amorphous indium zinc oxide with an atomic In:Zn ratio of 5:1, O atom (bonded to 4 In; 3.89 Å from the defect) at interstitial H (charge -1; as a hydroxyl; nearest metals In at 2.7 Å, In at 2.8 Å, In at 2.8 Å, In at 2.8 Å and In at 2.9 Å) by r2SCAN (remark: not checked against measurements; a learned potential made the glass; metals trap two of the electrons, and in HSE06 such forms are almost never as stable as charge +1; includes a lasting rearrangement of the glass; without the cell's charged background, about 0.2 eV higher per unit of positive charge; with the core hole its sign may differ) -> initial-state contribution to the O 1s binding energy shift from the average over O atoms in the defect-free film -0.13 eV, O 1s binding energy shift in the initial-state approximation, relative to the same atom without the defect -0.01 eV
non-crystalline SiO₂ with 4.1 surface OH groups per square nanometer, reaction OH* + OctPO3H2 → C8H18O3P* + H2O (OctPO3H2 = octylphosphonic acid), surface cell area 2.90 nm² by ωB97M-V//r2SCAN+rVV10 (remark: r2SCAN+rVV10 missed its lab check on barriers; one patch of a glass that a learned potential made; the slab has a lower form) -> surface reaction barrier starting from the adsorbed state 1.03 eV, saddle-point energy relative to the isolated reactants -0.76 eV